First-principles data

Al_Ga with added F near the a-Al2O3/a-InGaZnO4 interface, at a depth of 2.2 Å in amorphous InGaZnO4 from interface 1 by r2SCAN (remark: one site in one model; an unsure charge correction; not checked against measurements) => energy to release F to an interstitial site 6.3 Å into amorphous InGaZnO4, Fermi level at mid-gap of amorphous InGaZnO4 0.30 eV